Calculated properties

Within binary-encounter-Bethe (BEB) theory on G0W0 levels//ωB97X-D3(BJ), gaseous SiMe3(NCO) (name: (isocyanato)trimethylsilane) (remark: this method missed its lab check) is found to have a peak total electron-impact ionisation cross-section of 17.1 Å².
gaseous SiHMe(OEt)2 (name: diethoxy(methyl)silane (DEMS)) was studied in binary-encounter-Bethe (BEB) theory on G0W0 levels//ωB97X-D3(BJ) (remark: this method missed its lab check), where its peak total electron-impact ionisation cross-section equals 21.5 Å².
Within binary-encounter-Bethe (BEB) theory on Hartree-Fock orbitals with an ωB97M-V threshold, gaseous Sn(NEtMe) (name: (ethylmethylamido)tin) (remark: this method missed its lab check) is found to have a peak total electron-impact ionisation cross-section of 15.1 Å².
gaseous SbH3 (name: antimony trihydride) was studied in binary-encounter-Bethe (BEB) theory on Hartree-Fock orbitals with an ωB97M-V threshold (remark: this method missed its lab check), where its peak total electron-impact ionisation cross-section equals 6.08 Å².